* amorphous phase of In-Ga-Zn-O with 1:1:2 cation stoichiometry, nearest metal to an H on metal at an O vacancy holding one H (charge +1): r2SCAN (remark: such values missed their lab check; a learned potential made the glass; some sites include a lasting rearrangement of the glass) zinc-67 quadrupolar coupling magnitude C_Q averaged across 9 sites where the atom is zinc 24.4 MHz, 9-site minimum of the magnitude of C_Q = eQV_zz/h for Zn-67 where the atom in question is Zn 19.5 MHz, upper end of the range of ⁶⁷Zn C_Q magnitudes across 9 sites occupied by zinc 40.1 MHz, 1σ spread in the magnitude of C_Q(⁶⁷Zn) across 9 Zn sites 7.3 MHz, mean absolute ⁷¹Ga quadrupolar coupling constant C_Q over 5 sites where that atom is Ga 15.3 MHz, smallest magnitude of the ⁷¹Ga quadrupole coupling constant C_Q over 5 sites where the metal is Ga 12.1 MHz
* perovskite SrHfO3 with 1 Mg for Hf and 2 Nb for Hf in 8 formula units, lowest arrangement found, stress-free, space group P-1, pseudocubic axes a ≤ b ≤ c, single domain at 0 K and fixed strain: r²SCAN+rVV10 with PBEsol's Born charges and ε∞ (remark: this method missed its lab check) static relative permittivity ε_r (lowest principal value) 30.6, principal static dielectric constant ε_2 (ε_1 ≤ ε_2 ≤ ε_3) 32.4, largest principal static dielectric constant 42.5
* free-standing (100) slab of monoclinic (P21/c) Hf0.5Zr0.5O2 with 6 cation layers, interleaved Hf and Zr planes, each face modified by 1 replacement(s) of one O with 2 Cl per 27 Å² cell: one-shot HSE06 on r²SCAN+rVV10 orbitals and geometries (remark: not checked against measurements; the k-mesh can miss a band edge) bulk-referenced electron affinity (average of the two surfaces) 4.29 eV
* I⁺ fragment ion production via e⁻ + MoCl2I → MoCl2 + I⁺ + 2e⁻ in the gas phase: B2GP-PLYP-D3(BJ)//ωB97X-D3(BJ) (remark: not checked against measurements; includes a large, rough spin-orbit shift) thermochemical threshold at 0 K 13.04 eV